Simulation summary

With PBE0-D3(BJ), we obtain for the gas-phase reaction MnBr → Mn + Br a bond dissociation enthalpy (BDE) at 298 K of 311.5 kJ/mol and a ΔS(298 K, 1 bar) for the reaction of 84 J/(mol K).
With CCSD(T)//PBE0-D3(BJ), we obtain for the gas-phase reaction HfBr → Hf + Br (remark: not checked against measurements; spin-orbit coupling is treated only roughly) a bond dissociation enthalpy (BDE) at 298 K of 403.1 kJ/mol.
With CCSD(T)//PBE0-D3(BJ), we obtain for the gas-phase reaction Ir(EtCp)(C2H4)2 → Ir(C2H4)2 + EtCp (remark: not checked against measurements) a bond dissociation enthalpy (BDE) at 298 K of 373.2 kJ/mol.
Calculations on the gas-phase reaction WF6(CO) → WF6 + CO with CCSD(T)//PBE0-D3(BJ) (remark: a ligand is only loosely held) yield a bond dissociation enthalpy (BDE) at 298 K of 1.0 kJ/mol.
With ωB97M(2)//PBE0-D3(BJ), we obtain for the gas-phase reaction GaMe3(NHMe2) → GaMe3 + HNMe2 (remark: this method missed its lab check) a bond dissociation enthalpy (BDE) at 298 K of 87.9 kJ/mol.
Calculations on the gas-phase reaction LaCl2(SMe) → LaCl2 + SMe with r2SCAN-D4//PBE0-D3(BJ) (remark: not checked against measurements) yield a bond dissociation enthalpy (BDE) at 298 K of 357.6 kJ/mol.
With CCSD(T)//PBE0-D3(BJ), we obtain for the gas-phase reaction SiCl2(NCMe) → SiCl2 + MeCN (NCMe: acetonitrile) (remark: not checked against measurements) a bond dissociation enthalpy (BDE) at 298 K of 34.2 kJ/mol.
Calculations on the gas-phase reaction WOI4 → WOI3 + I with ωB97M(2)//PBE0-D3(BJ) yield a bond dissociation enthalpy (BDE) at 298 K of 123.0 kJ/mol.